Within PBE0, a Bi atom occupying a S lattice site (BiS) (4-fold site) in silver aluminum sulfide (AgAlS2) (P3m1, trigonal) (dopant: Bi, 5.56%) (remark: doubtful) is found to have a cell spin magnetic moment of 1 μB.
Within DFT (LDA), a neutral As vacancy (9-fold site) in K3NaCu2As2 (Pm) (32-atom cell) (remark: doubtful) is found to have a cell spin magnetic moment of 0.500 μB and a maximum spin magnetic moment on a single atom of 0.115 μB.
Within DFT-r2SCAN, a Ni atom occupying a Cu lattice site (NiCu) in wurtzite-stannite Cu2ZnSiSe4 (1-in-8 replacement) is found to have a cell spin magnetic moment of 1 μB and a maximum spin magnetic moment on a single atom of 0.870 μB.
A neutral Sr-on-Mn antisite defect (SrMn) in Sr2MnTe2F2 (P-4m2, tetragonal) (calculated in a cell of 28 atoms) was studied in DFT-PBEsol, where its cell spin magnetic moment equals 5 μB and its maximum spin magnetic moment on a single atom equals 4.079 μB.
A Sn atom occupying an Y lattice site (SnY) in y-Y2Si2O7 (1-in-8 replacement) was studied in DFT-r2SCAN, where its cell spin magnetic moment equals 1 μB and its maximum spin magnetic moment on a single atom equals 0.216 μB.
Within r2SCAN+D3(BJ), Li substituting for Zn (site 3 of 3) in MgZn3S3Te (Pm) (16.7% Li) (remark: doubtful: the k-mesh, or the interpolation on it, may be too coarse) is found to have a cell spin magnetic moment of 0.500 μB and a maximum spin magnetic moment on a single atom of 0.133 μB.
Within DFT-r2SCAN, a Rb atom occupying a Ba lattice site (RbBa) in double perovskite Ba2HoNbO6 (1-in-8 replacement) is found to have a cell spin magnetic moment of 17 μB and a maximum spin magnetic moment on a single atom of 3.994 μB.
An Ag atom occupying a Mo lattice site (AgMo) (site 1 of 2) in β-MgMoO4 (1-in-4 replacement) was studied in DFT-PBEsol, where its cell spin magnetic moment equals 3 μB and its maximum spin magnetic moment on a single atom equals 0.659 μB.